Calculated properties

Calculations on tetragonal Ce-Au-Ga compound CeAu₂Ga₂ in I4/mmm, #139 with GGA-PBEsol yield a volumetric mass density of 11.39 g/cm³, a mean distance to the closest neighbouring atom of 2.658 angstrom, an a of 4.404 angstrom, a c-axis lattice parameter of 10.13 angstrom and a ⟨d⟩ from the Ga site to its 5 NNs of 2.539 angstrom. With r2SCAN meta-GGA, we obtain for Mg2FeCu3 in R-3m (remark: not the ground state) a volumetric mass density of 5.676 g/cm³, a mean distance to the closest neighbouring atom of 2.600 angstrom, an a of 4.998 angstrom, a c-axis lattice parameter of 11.97 angstrom and a ⟨d⟩ from the Fe site to its 6 NNs of 2.462 angstrom. Calculations on FeNi5Au2N2 in I4/mmm with r2SCAN meta-GGA yield a volumetric mass density of 11.47 g/cm³, a mean distance to the closest neighbouring atom of 2.063 angstrom, an a of 5.395 angstrom, a c-axis lattice parameter of 7.672 angstrom and a ⟨d⟩ from the Ni site to its 2 NNs of 1.903 angstrom. Calculations on Nb2MoAl in Fm-3m with GGA-PBEsol yield a volumetric mass density of 7.805 g/cm³, a mean distance to the closest neighbouring atom of 2.773 angstrom, an a of 6.405 angstrom and a ⟨d⟩ from the Al site to its 8 NNs of 2.773 angstrom.